First-principles data

Compound, Symmetry, System, Theory, Remark, Result
Mg4SSe3, "Amm2, No. 38", (001)-plane biaxial strain: +2.4%, PBEsol, -, "mh* (harmonic average over directions) 0.561 mₑ; E(ε) − E(0) 3.427 meV atom⁻¹; average in-plane normal stress (+ tensile, − compressive) 0.883 GPa"
C30H20OTe, "P-1, No. 2", -, r2SCAN+D3(BJ), -, mh* (harmonic average over directions) 3.318 mₑ; G_Hill 4.71 GPa; Young's modulus E in the Hill approximation 12.29 GPa; polycrystalline Poisson's ratio ν (Hill average) 0.305
V2MoO8, "C2, No. 5", -, r2SCAN, -, mh* (harmonic average over directions) 1.558 mₑ
KYIn2I6, R3, -, PBEsol, -, mh* (harmonic average over directions) 0.761 mₑ
CdMg2SSe2, "Imm2, No. 44", -, r2SCAN, -, mh* (harmonic average over directions) 0.525 mₑ
Tl2InBr4Cl, "I4mm, No. 107", -, MVS, doubtful, mh* (harmonic average over directions) 1.168 mₑ
C4H10Se, "P21, No. 4", at 3 GPa, rVV10, -, mh* (harmonic average over directions) 3.997 mₑ
In2AlGaSe6, "P1, No. 1", "+2.25% strain along [001], no Poisson relaxation", r2SCAN, doubtful, mh* (harmonic average over directions) 0.498 mₑ
β-Ge3N4, P63/m, +3.6% shear strain between [1-100] and [11-20], PBEsol, doubtful: two programs disagree under PBEsol, mh* (harmonic average over directions) 6.799 mₑ
Mg3Pb3Se5Te, "P3m1, No. 156", -, PBEsol, -, mh* (harmonic average over directions) 0.836 mₑ
nitronium nitrate (nitric anhydride), "P63/mmc, No. 194", at 1 GPa, LMBJ, doubtful, mh* (harmonic average over directions) 6.589 mₑ
Pb4GeS5, "I4, No. 79", -, r2SCAN, -, mh* (harmonic average over directions) 0.231 mₑ
La5AgSe8, "I-4, No. 82", -, vdW-DF2, -, mh* (harmonic average over directions) 1.192 mₑ
thortveitite (Sc2Si2O7), C2/m, -, r2SCAN, -, mh* (harmonic average over directions) 3.064 mₑ
Ga3Al2P4As, "R3m, No. 160", "(0001) biaxial strain, ε∥ = +1.5%, ε⊥ = 0", MS1, -, "mh* (harmonic average over directions) 0.252 mₑ; E(ε) − E(0) 5.714 meV atom⁻¹; average in-plane normal stress (+ tensile, − compressive) 2.823 GPa"
Pb4SSe2Te, "C2/m, No. 12", (001)-plane biaxial strain: +1.5%, r2SCAN, doubtful, mh* (harmonic average over directions) 0.157 mₑ
C5H12Cl2N4OZn, "P-1, No. 2", at 3 GPa, r2SCAN+D3(BJ), doubtful: two programs disagree under rVV10, mh* (harmonic average over directions) 4.619 mₑ
C5H5Cl3Ti, "P21/m, No. 11", at 0.5 GPa, rVV10, -, mh* (harmonic average over directions) 3.185 mₑ
HfTiPtS6, P3m1, -, r2SCAN, -, mh* (harmonic average over directions) 1.012 mₑ
AgBC4P4, "P-43m, No. 215", -, r2SCAN, doubtful, mh* (harmonic average over directions) 2.209 mₑ
C18H4Br4N4S4, "P-1, No. 2", at 2 GPa, HSE06+D3, doubtful, mh* (harmonic average over directions) 1.417 mₑ
C5H6IN3O2, "P212121, No. 19", at 1 GPa, LDA, doubtful, mh* (harmonic average over directions) 6.872 mₑ
Mg5PbSSe5, R3, -, PBEsol, -, mh* (harmonic average over directions) 1.224 mₑ; G_Hill 11.17 GPa; Young's modulus E in the Hill approximation 30.81 GPa; C11 61.75 GPa; C12 42.17 GPa
KBa2BiO5, "Immm, No. 71", (010)-plane biaxial strain: -0.5%, PBEsol, doubtful, mh* (harmonic average over directions) 1.752 mₑ